Simulation summary

LDA on PBEsol geometries predicts that randomly distributed As_Ru substitutional defects in ruthenium (space group P63/mmc, hexagonal) (c = 12.0/100 per lattice site) has an electronic density of states at the Fermi energy, N(EF) of 0.85 states/(eV atom).